Calculated properties

We ran r2SCAN on SrMnAsF(102) (P4/nmm, no. 129) (terminated by MnF over As) and found that its vertical relaxation of surface manganese (negative towards the centre of the slab) is -0.17 Å and its vertical relaxation of surface fluorine (negative towards the centre of the slab) is -0.04 Å.
When Rh2ZnGe(110) (Fm-3m, no. 225) (terminated by Rh2ZnGe over Rh2ZnGe) is calculated with r2SCAN, the vertical relaxation of surface zinc (negative towards the centre of the slab) is 0.29 Å, the vertical relaxation of surface germanium (negative towards the centre of the slab) is 0.05 Å and the vertical relaxation of surface rhodium (negative towards the centre of the slab) is -0.14 Å.
When La3Cu(010) (Cmcm, no. 63) (terminated by La over 2 La) is calculated with r2SCAN, the vertical relaxation of surface lanthanum (negative towards the centre of the slab) is -0.40 Å.
We ran r2SCAN on the (110) face of hafnon (HfSiO4) (terminated by 2 O over HfSi) and found that its vertical relaxation of surface oxygen (negative towards the centre of the slab) is 0.07 Å.
We ran r2SCAN on the (10-11) surface of Fe3SnGe (R-3m) (ending in FeGe over Sn) and found that its vertical relaxation of surface iron (negative towards the centre of the slab) is -0.02 Å and its vertical relaxation of surface germanium (negative towards the centre of the slab) is 0.12 Å.
When Nd3NiGaS7(10-10) (P63, no. 173) (terminated by half a plane of Ni over 2 S) is calculated with r2SCAN, the vertical relaxation of surface nickel (negative towards the centre of the slab) is -0.60 Å.
We ran r2SCAN on WP2(100) (Cmc21, no. 36) (terminated by WP2 over WP2) and found that its vertical relaxation of surface tungsten (negative towards the centre of the slab) is -0.19 Å.
We ran r2SCAN+U on Ca2FeO3Cl(102) (P4/nmm, no. 129) (terminated by O over Fe, Ca, O and O) and found that its vertical relaxation of surface oxygen (negative towards the centre of the slab) is 0.01 Å.
When the (101) surface of Cs2WS4 (Pnma) (ending in 2 S over Cs) is calculated with r2SCAN+rVV10, the vertical relaxation of surface sulfur (negative towards the centre of the slab) is -0.06 Å.
When SnTe2S6(100) (C2/m, no. 12) (terminated by Te over 2 S) is calculated with r2SCAN+rVV10, the vertical relaxation of surface tellurium (negative towards the centre of the slab) is -0.01 Å.
We ran r2SCAN on Al2GeO5(100) (Cmcm, no. 63) (terminated by Al2GeO5 over Al2GeO5) and found that its vertical relaxation of surface aluminum (negative towards the centre of the slab) is -0.09 Å and its vertical relaxation of surface germanium (negative towards the centre of the slab) is -0.07 Å.
We ran r2SCAN on K2Zn(NH2)4(001) (P-1, no. 2) (terminated by H over H) and found that its vertical relaxation of surface hydrogen (negative towards the centre of the slab) is 0.01 Å.